Compound  Case  Theory  Remark  Activation energy along the proposed path, from the adsorbed reactant [eV]
the reaction Al(CH3)3* → Al(CH3)2* + CH3* on Al-terminated Al3Ti(110) precovered with 3.6 N(CH3)2 per nm²  1.4 nm² cell  rev-vdW-DF2  this method missed its lab check on clean surfaces' barriers; an adsorbed state may be short-lived; it may split as it lands; the layer rearranges into a higher form than its reference, and a lower one may exist; the barrier may be far too high, as the top wasn't joined to the reactant; no saddle, as the path falls straight to the products; further bonds break past the saddle  1.00